Computed values

Crystal; Symmetry; Case; Theory; Remark; Result
cubic BN; -; H interstitial defect, net spin 1 μB at charge 0 and 0 μB at charge -1, in a metastable form at charge 0; DD-r2SCAN; -; "ΔQ (0/-1) 1.44 amu^½ Å; maximum atomic displacement between charge states 0 and -1 0.40 Å"
vacant oxygen site near the boundary between (001)-oriented SnO and its amorphous Al2O3 overlayer; -; 4.9 Å into the amorphous Al2O3 from interface 2, at a site bonded to 3 Al; HSE06+D3(BJ); "one site in one model; a lower structure may be missing; this method missed its lab check; includes rebonding"; ΔQ (+2/0) 17.0 amu^½ Å
alpha-quartz SiO2; -; Ag-on-Si substitution, net spin 1 μB at charge 0 and 0 μB at charge -1; DFT (r2SCAN); -; "ΔQ (0/-1) 6.83 amu^½ Å; maximum atomic displacement between charge states 0 and -1 0.50 Å"
tungstenite (WS2); P63/mmc, #194; W vacancy, net spin 1 μB at charge -1 and 2 μB at charge -2; HISS; "the spin is unsure; an unsure charge correction"; "ΔQ (-1/-2) 1.23 amu^½ Å; maximum atomic displacement between charge states -1 and -2 0.05 Å"
β-Si3N4; -; complex of a C-on-Si substitution and an Al-on-Si substitution, net spin 1 μB at charge 0 and 0 μB at charge -1, in a metastable form at charge 0; DFT (r2SCAN); -; "ΔQ (0/-1) 0.97 amu^½ Å; maximum atomic displacement between charge states 0 and -1 0.09 Å"
β-Ga2O3; C2/m, #12; complex of the O vacancy and an Al-on-Ga substitution, on the O site with 3 Ga neighbours at a mean 1.91 Å and the Ga site with 6 O neighbours at a mean 2.00 Å, net spin 0 μB at charge +2 and 1 μB at charge +1, in a metastable form at charge +2; HISS; "one charge is never the lowest (negative U); the pair isn't bound at some charges"; "ΔQ (+2/+1) 7.98 amu^½ Å; maximum atomic displacement between charge states +2 and +1 0.90 Å"
baddeleyite-type HfO2; -; complex of a N interstitial defect and a Ti-on-Hf substitution, net spin 1 μB at charge -2 and 0 μB at charge -3, in a metastable form at charge -2; HISS; "one charge is never the lowest (negative U); the same atoms are lower as another defect"; "ΔQ (-2/-3) 5.55 amu^½ Å; maximum atomic displacement between charge states -2 and -3 0.38 Å"
HfSiO4; I41/amd; F on O's site, net spin 0 μB at charge +1 and 1 μB at charge 0; DD-r2SCAN; one charge is never the lowest (negative U); "ΔQ (+1/0) 4.90 amu^½ Å; maximum atomic displacement between charge states +1 and 0 0.71 Å"
wurtzite ZnO; -; complex of a H interstitial defect and a N-on-O substitution, net spin 1 μB at charge +3 and 0 μB at charge +2; DFT (r2SCAN); "one charge is never the lowest (negative U); the pair isn't bound at some charges; one charge would lose its carrier to a band"; "ΔQ (+3/+2) 2.97 amu^½ Å; maximum atomic displacement between charge states +3 and +2 0.20 Å"
α-Al2O3; -; W interstitial defect, net spin 0 μB at charge +4 and 1 μB at charge +3; HISS; "the same atoms are lower as another defect; one charge is never the lowest (negative U); the spin is unsure; a lower electronic state was found; it has rearranged away from the named sites"; "ΔQ (+4/+3) 2.35 amu^½ Å; maximum atomic displacement between charge states +4 and +3 0.17 Å"
bixbyite In2O3; Ia-3, #206; Ag-on-In substitution, on the In site with 6 O neighbours at a mean 2.19 Å, net spin 1 μB at charge +1 and 0 μB at charge 0, in a metastable form at charge +1; HISS; -; "ΔQ (+1/0) 2.75 amu^½ Å; maximum atomic displacement between charge states +1 and 0 0.15 Å"
hexagonal GaN; -; complex of the N vacancy and a Mn-on-Ga substitution, net spin 4 μB at charge +1 and 5 μB at charge 0, in a metastable form at charge +1; hybrid DFT (HSE06); -; "ΔQ (+1/0) 2.24 amu^½ Å; maximum atomic displacement between charge states +1 and 0 0.22 Å"
4H-SiC; P63mc, #186; complex of a P-on-Si substitution and a P-on-C substitution, on the hexagonal site of C and the quasi-cubic site of Si, net spin 0 μB at charge +2 and 1 μB at charge +1; DD-r2SCAN; "one charge is never the lowest (negative U); the pair isn't bound at some charges"; "ΔQ (+2/+1) 1.46 amu^½ Å; maximum atomic displacement between charge states +2 and +1 0.22 Å"
ZrHfO4; Pc, #7; complex of a H interstitial defect and a Ta-on-Hf substitution, net spin 1 μB at charge -1 and 0 μB at charge -2, in a metastable form at charge -2; DFT (r2SCAN); -; "ΔQ (-1/-2) 4.54 amu^½ Å; maximum atomic displacement between charge states -1 and -2 0.27 Å"
cubic diamond (C); -; O-vacancy complex, net spin 3 μB at charge -1 and 2 μB at charge -2; hybrid DFT (HSE06); the spin is unsure; "ΔQ (-1/-2) 0.70 amu^½ Å; maximum atomic displacement between charge states -1 and -2 0.16 Å"
diamond cubic Si; -; complex of Se at a substitutional site and Au at a substitutional site, net spin 2 μB at charge +1 and 1 μB at charge 0; hybrid DFT (HSE06); the spin is unsure; "ΔQ (+1/0) 2.58 amu^½ Å; maximum atomic displacement between charge states +1 and 0 0.14 Å"